Simulation summary

(CH3)3CN-elimination step of adsorbed Mo((CH3)3CN)2(N(CH3)2)2 on Mo(110) at an Al areal density of 14.3 nm⁻², yielding Mo((CH3)3CN)(N(CH3)2)2* and (CH3)3CN*, 1.75 nm² cell
functional: rev-vdW-DF2
remark: this method missed its lab check on clean surfaces' barriers; the saddle has no imaginary mode on a rigid slab
reaction barrier measured from the adsorbed reactant: 0.55 eV
energy of the activated complex relative to the reactant in the gas phase: -1.52 eV
difference in gas-referenced transition-state energy between the covered and clean surfaces (covered − clean): 2.69 eV